First-principles data

We ran DFT-LDA on CoMnRuSn (F-43m, No. 216) and found that its magnetic moment is 1.01 μB/atom.
We ran HSE06 hybrid DFT on a thin film exposing the (010) face of Cr2MnO8Ta (roughly 10 angstroms thick, using the ordered phase's crystallographic axes, outermost oxygen atoms replaced by selenium) and found that its magnetic moment is 0.72 μB/atom.